Computed values

Experiment gives unstrained HFeO2 (α (goethite), Pnma) an ordered moment of 4 μB (for Fe). According to rSCAN, HFeO2 (Pmn21) (+6.75% shear strain between [100] and [001]) has a D(E) averaged from about 0.2 eV below to about 0.2 eV above E_F of 0.139 states/eV per atom, a spin polarisation near the Fermi level of -99.99 % and a maximum site-projected spin moment of 0.967 Bohr magnetons.
At the DFT (r2SCAN) level, the niobium molybdenum nitride NbMoN2 (P-3m1, trigonal) (at a pressure of 15 GPa) shows a D(E) averaged from about 0.2 eV below to about 0.2 eV above E_F of 0.374 states/eV per atom and an average v_F of 6.392 10⁵ m/s.